First-principles data

Calculations on the recoil ejection of HfCl from the surface of (-111) surface of monoclinic HfO2, hydroxylated with 2.3 terminal and 2.3 bridging OH groups per nm², after addition of 0.8 HCl per nm² (kick along the outward normal to the group HfCl as a whole, which has 6 Hf-O bonds to the surface and whose Hf lies 2.41 Å below the highest atom, 1.31 nm² cell at 0 K, one trajectory after a recoil of 14.87 eV, the departing fragment being the kicked atoms with any ligands that hung on them, less any that have broken away) with r²SCAN molecular dynamics (remark: may be off, as the trajectory didn't conserve energy well) yield a backward pull on the departing fragment at 14.8 fs of 5.37 eV/Å, a backward pull on the departing fragment at 29.8 fs of 5.77 eV/Å, a backward pull on the departing fragment at 47.8 fs of 5.53 eV/Å, a backward pull on the departing fragment at 68.8 fs of 3.48 eV/Å, a backward pull on the departing fragment at 94.3 fs of 5.63 eV/Å and a backward pull on the departing fragment at 130.3 fs of 2.41 eV/Å.